Simulation summary

Compound; Symmetry; System; Theory; Result
CoPtB2; C2/m; -; PET-OMat-S (machine-learned potential); E_form -0.07 eV atom⁻¹
orthorhombic ordered Cd0.375Zn0.625Se; #25; neutral antisite Cd on the Zn sublattice (CdZn) (site 1 of 5), supercell of 32 atoms; DFT-HSE06; "theoretical largest eigenvalue gap in the neighborhood of the Fermi level 1.907 eV; theoretical E_LUMO − E_HOMO 1.907 eV"
orthorhombic Pd2Ni3GeSi3; #38; (010) slab, 5.4 Å slab; vdW-DF3-opt2; theoretical E_g 0.00 eV
tetragonal Ti2C (dititanium carbide); #141; B at the C position (BC), substitution level 1/8; DFT-r2SCAN; near-Fermi-level density of states (DOS, window half-width ≈ 0.4 eV) 0.534 states/eV per atom